Task: estimate the vdW-DF result for NbMoCuAl₅ (#25) (remark: doubtful: it includes the strain energy of another functional's geometry).
Answer: formation energy from the elements -0.30 eV/atom

Q: What does r2SCAN+SOC give for CaZn₂GaSi (#119)?
A: The formation energy from the elements is -0.30 eV/atom.

Q: What does GGA-PBEsol give for Mg₆Zn₂N (#123)?
A: The formation energy from the elements is -0.22 eV/atom.

Task: estimate the HSE result for MgZrZn (#129).
Answer: formation energy from the elements -0.12 eV/atom

Task: estimate the GGA-PBEsol result for SrRhCoP2 (I-4m2).
Answer: formation energy from the elements -0.92 eV/atom

Task: estimate the r²SCAN result for BaLa (#164).
Answer: formation energy from the elements 0.12 eV/atom

Q: What does r²SCAN give for BaCaCu₂Ga₂ (#164)?
A: The formation energy from the elements is -0.29 eV/atom.

Q: What does r2SCAN+D3(BJ) give for RbKSn2Sb2 (P4mm)?
A: The formation energy from the elements is -0.28 eV/atom.

Task: estimate the GGA-PBEsol result for TiMo₂Al₂ (#127).
Answer: formation energy from the elements -0.20 eV/atom

Task: estimate the r²SCAN result for Sr₅LaMg₂Ag₄ (#139).
Answer: formation energy from the elements -0.17 eV/atom

Task: estimate the LDA result for SrAu₂Te₂ (#139).
Answer: formation energy from the elements -0.50 eV/atom

Q: What does HSE give for Cd5Se4Te (R-3m)?
A: The formation energy from the elements is -0.56 eV/atom.

Task: estimate the SG4 result for BaMgCu (#187).
Answer: formation energy from the elements 0.09 eV/atom

Q: What does WC give for Zr4CO (P2/m)?
A: The formation energy from the elements is -1.30 eV/atom.

Task: estimate the r2SCAN+D3(BJ) result for NbSnS₂Se₂ (#164).
Answer: formation energy from the elements -0.76 eV/atom

Task: estimate the r²SCAN result for Ca₂MgNP (#123).
Answer: formation energy from the elements -1.11 eV/atom